We ran DFT-r2SCAN on the (121) facet of MgZr₅Ru₆ (No. 71) and found that its vacuum work function is 3.7 eV. When the (310) facet of Mn₂FeAl₃ (No. 12) is calculated with DFT-r2SCAN, the vacuum work function is 4.6 eV. When the (105) facet of NaPb₄S₅ (No. 71) is calculated with r2SCAN+rVV10, the vacuum work function is 4.9 eV. We ran r2SCAN+rVV10 on the (103) facet of TaRu₂ (No. 62) and found that its vacuum work function is 4.4 eV. We ran DFT-r2SCAN on the (110) facet of Sr₂CuGa₃ (No. 69) and found that its vacuum work function is 3.5 eV. We ran DFT-r2SCAN on the (100) facet of Zr₅AlSn₂ (No. 140) and found that its vacuum work function is 4.1 eV. We ran DFT-r2SCAN on the (011) facet of Ru₂GeP (No. 14) and found that its vacuum work function is 5.1 eV. We ran DFT-r2SCAN on the (110) facet of Y₅BS₄ (No. 87) and found that its vacuum work function is 2.4 eV. When the (111) facet of L12 YPt₃ is calculated with DFT-r2SCAN, the vacuum work function is 4.3 eV. When the (001) facet of Fe₈Co₂Si (No. 12) is calculated with DFT-r2SCAN, the vacuum work function is 4.2 eV. We ran DFT-r2SCAN on the (041) facet of DyNi₄Si (No. 65) (spin polarization neglected) and found that its vacuum work function is 4.0 eV. When the (133) facet of BaMg₁₀Ag₂ (No. 69) is calculated with DFT-r2SCAN, the vacuum work function is 3.4 eV. When the (010) facet of Ho₂HgPb₃ (No. 65) is calculated with DFT-r2SCAN, the vacuum work function is 3.6 eV. We ran DFT-r2SCAN on the (10-10) facet of Ti₃RhC₂ (No. 194) and found that its vacuum work function is 4.2 eV. When the (107) facet of Ti₄Ir₃ (No. 139) is calculated with DFT-r2SCAN, the vacuum work function is 4.3 eV. When the (10-11) surface of Sc2BiSe (P63/mmc) is calculated with DFT-r2SCAN, the vacuum work function is 4.1 eV.